Computed values

| formula | space group | case | functional | remark | result |
|---|---|---|---|---|---|
| Hf$_{2}$ZrSnO$_{8}$ | #38 | - | LDA | doubtful | directional harmonic mean hole mass ⟨1/m$_{h}$*⟩⁻¹ 1.521 m₀ |
| Hg$_{2}$Mn$_{3}$O$_{8}$ | #12 | - | PBEsol | doubtful | directional harmonic mean hole mass ⟨1/m$_{h}$*⟩⁻¹ 4.699 m₀ |
| LaPb$_{2}$TaO$_{6}$ | #12 | (001) plane strained biaxially by +3%, remaining dimensions unchanged | PBEsol | doubtful | directional harmonic mean hole mass ⟨1/m$_{h}$*⟩⁻¹ 0.872 m₀ |
| Mg4TiN4 | P-43m | - | PBE | - | directional harmonic mean hole mass ⟨1/m$_{h}$*⟩⁻¹ 1.167 m₀ |
| ordered Ga$_{0.5}$Al$_{0.5}$Sb | #8 | - | r2SCAN | - | directional harmonic mean hole mass ⟨1/m$_{h}$*⟩⁻¹ 0.135 m₀ |
| MoSTe | - | 2D slab, uniaxially strained by +2% along a shortest lattice vector, transverse dimensions unchanged | r2SCAN | - | directional harmonic mean hole mass ⟨1/m$_{h}$*⟩⁻¹ 2.527 m₀; strain-induced change in total energy 4.218 meV/atom; uniaxial stress (tension positive) 2.022 N/m |
| cubic thorium oxide | - | under biaxial strain of -1% in the (001) plane | LDA | doubtful | directional harmonic mean hole mass ⟨1/m$_{h}$*⟩⁻¹ 1.196 m₀ |
| AuHO | #39 | under biaxial strain of -0.8% in the (100) plane | PBE+D3 | doubtful: the gap is so narrow that the bands may be inverted | directional harmonic mean hole mass ⟨1/m$_{h}$*⟩⁻¹ 0.448 m₀ |
| TiGeO$_{4}$ | #47 | - | PW91 | - | directional harmonic mean hole mass ⟨1/m$_{h}$*⟩⁻¹ 1.793 m₀ |
| Sr$_{2}$Ca$_{2}$As$_{2}$O | #35 | under biaxial strain of +1% in the (100) plane | rev-vdW-DF2 | - | directional harmonic mean hole mass ⟨1/m$_{h}$*⟩⁻¹ 0.337 m₀ |
| PbAl$_{2}$ZrO$_{6}$ | #121 | - | r2SCAN | - | directional harmonic mean hole mass ⟨1/m$_{h}$*⟩⁻¹ 0.763 m₀ |
| Zn$_{2}$GaAl$_{3}$O$_{8}$ | #166 | - | BLYP | doubtful | directional harmonic mean hole mass ⟨1/m$_{h}$*⟩⁻¹ 1.401 m₀ |
| GaAl2As3 | P3m1 | - | PBEsol | - | directional harmonic mean hole mass ⟨1/m$_{h}$*⟩⁻¹ 0.166 m₀ |
| CdSnO3 | R32 | +1.6% biaxial strain in the (11-20) plane, other dimensions held | PBE | doubtful | directional harmonic mean hole mass ⟨1/m$_{h}$*⟩⁻¹ 1.753 m₀ |
| Ge3Hf3N8 | P-6 | -2% biaxial strain in the (0001) plane | r2SCAN | - | directional harmonic mean hole mass ⟨1/m$_{h}$*⟩⁻¹ 1.552 m₀; strain-induced change in total energy 10.22 meV/atom; average in-plane stress (tensile positive) -5.271 GPa |
| ordered Na$_{1.5}$Li$_{1.5}$Sb | #156 | - | RPBE | - | directional harmonic mean hole mass ⟨1/m$_{h}$*⟩⁻¹ 0.320 m₀ |